DFT results

* S<sub>4</sub>I in P2/c, monoclinic, anion: I: r2SCAN+D4 ΔE<sub>hydrolysis</sub> (to HI) 0.76 eV per H₂O